First-principles data

Within PBEsol, ZrIrCoZn (F-43m) (remark: without LO-TO splitting) is found to have a highest Γ-point phonon frequency of 224 1/cm.
Within PET-OMat-S (machine-learned potential), a neutral Ca interstitial in Ca3Mg4 (P63/m) (28-atom cell, Mg-rich) is found to have an energy of formation of 1.08 eV.